First-principles data

At the r²SCAN level, TlSrPbTaO6 [R3, rhombohedral] shows an energy above the convex hull of competing phases of 48 meV per atom. According to r²SCAN+U, Ca4FeO5 [R-3m] has an energy above the convex hull of competing phases of 27 meV per atom. According to HSE, MgS2O7 [C2, monoclinic] has an energy above the convex hull of competing phases of 32 meV per atom. At the r²SCAN level, Ca2Fe3O8 [P-1, triclinic] shows an energy above the convex hull of competing phases of 5 meV per atom. According to r²SCAN+rVV10, K2Ti5O8N2 [Cm, monoclinic] has an energy above the convex hull of competing phases of 32 meV per atom and a cohesive energy (E_coh) of 6.27 eV per atom. At the r²SCAN level, Fe3Al2Cr3O12 [R3, rhombohedral] shows an energy above the convex hull of competing phases of 38 meV per atom and a cohesive energy (E_coh) of 5.62 eV per atom. At the r²SCAN+U level, BeFeF5 [C2/c] shows an energy above the convex hull of competing phases of 18 meV per atom. According to r²SCAN, BaZn4SiP2 [P4/mmm, tetragonal] has an energy above the convex hull of competing phases of 84 meV per atom and a total DOS at the Fermi energy of 0.12 per eV per atom. At the r²SCAN level, K2Cu2Cd(CN)6 [C2/m] shows an energy above the convex hull of competing phases of 269 meV per atom. At the r²SCAN+U level, MgFeMo2O8 [P2] shows an energy above the convex hull of competing phases of 6 meV per atom. At the r²SCAN level, Ni3Fe2Te2O12 [R3, rhombohedral] shows an energy above the convex hull of competing phases of 43 meV per atom. At the r²SCAN+U level, MnSiF6 [P312, trigonal] shows an energy above the convex hull of competing phases of 13 meV per atom. At the r²SCAN+rVV10 level, Tl2CuScBr6 [Fm-3m] shows an energy above the convex hull of competing phases of 56 meV per atom. At the GGA-PBE level, Be3Cd2Si5P10 [C2, monoclinic] shows an energy above the convex hull of competing phases of 51 meV per atom. According to r²SCAN+rVV10, PbIBr [Pnma, orthorhombic] has an energy above the convex hull of competing phases of 6 meV per atom. At the r²SCAN+rVV10 level, Be3O2F2 [Cmc2_1, orthorhombic] shows an energy above the convex hull of competing phases of 32 meV per atom.